the reaction CH2CCH2* + O* → CH2CCH* + OH* on Mo(321) / harmonic transition-state theory on r2SCAN+rVV10//rev-vdW-DF2 (remark: the same calculation in rev-vdW-DF2 missed its lab check on barriers) / log10 of the forward rate constant in s⁻¹ at 200 °C, per site at unit coverages 1.5 / log10 of the forward rate constant in s⁻¹ at 300 °C, per site at unit coverages 3.5 / log10 of the forward rate constant in s⁻¹ at 400 °C, per site at unit coverages 5.0 / log10 of the reverse reaction rate per site in s⁻¹ at unit coverages and 300 °C 3.5
elementary step AlI3* + * → AlI2* + I* on Al3Ti(110) with Al termination / harmonic transition-state theory on rev-vdW-DF2 (remark: this method missed its lab check on barriers; it probably has a faster way to split) / log10 of the forward rate constant in s⁻¹ at 200 °C 12.2 / log10 of the forward rate constant in s⁻¹ at 300 °C 12.2 / log10 of the forward rate constant in s⁻¹ at 400 °C 12.2 / log10 of the reverse reaction rate per site in s⁻¹ at unit coverages and 300 °C 11.9 / log10 γ at 300 °C, γ = reaction probability per gas-surface collision 0.0